First-principles data

At the GFN1-xTB (tight binding) level, cooperite (PtS) (uniaxial strain ∥ [100]: -1%) shows a strain energy of 0.365 meV per atom and a uniaxial tensile stress (negative in compression) of -0.603 GPa. According to r2SCAN meta-GGA, Mg3BN3 (space group P4/mmm) (biaxially strained by -1% in the (001) plane) has a strain energy of 2.231 meV per atom and an avg. in-plane stress (+ = tension) of -3.164 GPa. At the PET-OMat-S (machine-learned potential) level, 4H-ZnS (biaxially strained by +3.6% in the (0001) plane) shows a strain energy of 22.55 meV per atom and an avg. in-plane stress (+ = tension) of 4.651 GPa. At the PET-MAD-S 1.6 (machine-learned potential) level, RhLiF4 (space group Cmmm) (uniaxial strain ∥ [010]: -1.2%) shows a strain energy of 0.237 meV per atom and a uniaxial tensile stress (negative in compression) of -0.602 GPa. According to r²SCAN+rVV10, ordered Ga0.5Al0.5As0.75Sb0.25 (space group C2) ((001) in-plane biaxial strain of -3%, no out-of-plane cell relaxation) has a strain energy of 24.29 meV per atom and an avg. in-plane stress (+ = tension) of -5.737 GPa. At the r2SCAN meta-GGA level, Ti2LaKO6 (space group C2/m) (uniaxial strain ∥ [010]: +2%) shows a strain energy of 3.231 meV per atom and a uniaxial tensile stress (negative in compression) of 3.051 GPa. According to r2SCAN meta-GGA, Al4ZnSb4S (space group R3m) (+3.38% shear deformation between [0001] and [1-100]) has a strain energy of 2.644 meV per atom and a σ_shear of 0.894 GPa. According to DFT (PBEsol), AlWO4 (space group C2/m) (biaxially strained by -1% in the (010) plane) has a strain energy of 3.112 meV per atom and an avg. in-plane stress (+ = tension) of -5.103 GPa. At the DFT (PBEsol) level, LaSbS2F2 (space group Pmn2_1) (biaxially strained by +2.25% in the (001) plane) shows a strain energy of 6.366 meV per atom and an avg. in-plane stress (+ = tension) of 2.348 GPa. According to r2SCAN meta-GGA, RbCsTe (space group P4/nmm) (biaxially strained by -1.5% in the (001) plane) has a strain energy of 1.522 meV per atom and an avg. in-plane stress (+ = tension) of -0.293 GPa. According to SevenNet-0 (machine-learned potential), MgCN2 (space group R-3m) (-0.5% biaxial strain in the (11-20) plane) has a strain energy of 0.438 meV per atom and an avg. in-plane stress (+ = tension) of -1.258 GPa. According to r2SCAN meta-GGA, dolomite-type MgSrC2O6 (biaxially strained by -2% in the (0001) plane) has a strain energy of 5.655 meV per atom and an avg. in-plane stress (+ = tension) of -3.952 GPa. According to rVV10, Pt3HfS8 (space group P-3m1) ((0001) in-plane biaxial strain of +3%, no out-of-plane cell relaxation) has a strain energy of 23.34 meV per atom and an avg. in-plane stress (+ = tension) of 5.839 GPa. According to PET-OMAD-S+D3(BJ) (machine-learned potential), Na2YBiTe4 (space group P2/m) (+2% biaxial strain in the (100) plane, other dimensions held) has a strain energy of 5.176 meV per atom and an avg. in-plane stress (+ = tension) of 1.331 GPa. According to PET-OMat-S (machine-learned potential), L12 Pt3Ti (space group Pm-3m) (uniaxial strain ∥ [111]: -1%) has a strain energy of 1.609 meV per atom and a uniaxial tensile stress (negative in compression) of -3.386 GPa. At the SevenNet-l3i5 (machine-learned potential) level, WZnN2 (space group P6_3/mmc) ((10-10) in-plane biaxial strain of -2.25%, no out-of-plane cell relaxation) shows a strain energy of 22.15 meV per atom and an avg. in-plane stress (+ = tension) of -16.62 GPa.